According to r2SCAN+rVV10, the band of the Si-O stretch of OH bonded to Si (mixed with the bend of OH bonded to Si; motion of the slab's own bonds; the higher in wavenumber of 2 such; 6 modes per cell) at the reacting site before the step O-HfCl3* + Me2NNH2 → O-HfCl2(NHNMe2)* + HCl (earlier: HfCl4 binds at O-H and loses Cl as HCl) on OH-terminated α-cristobalite SiO2(101) with 4.9 single Si-OH groups per nm² (1.6 nm² surface cell) (remark: such values missed their lab check in r2SCAN+rVV10) has a harmonic wavenumber (intensity-weighted mean) of 941 cm-1 and a harmonic wavenumber with D in place of H of 888 cm-1. According to r²SCAN, a Ga atom (bonded to 4 O; 3.96 Å from the defect) at interstitial H (charge -1; as H on metal; nearest metals Zn at 1.6 Å, Zn at 2.0 Å, Zn at 3.2 Å, Ga at 3.2 Å and Zn at 3.5 Å) in a-GaZnO (Ga:Zn = 1:1) (remark: not checked against measurements; a learned potential made the glass; usually not the lowest form at this charge; without the cell's charged background, about 0.2 eV higher per unit of positive charge; with the core hole its sign may differ) has an initial-state Ga 1s binding-energy shift (relative to its element's mean in the defect-free film) of -0.12 eV and an initial-state Ga 1s binding-energy shift (relative to the same atom without the defect) of -0.01 eV.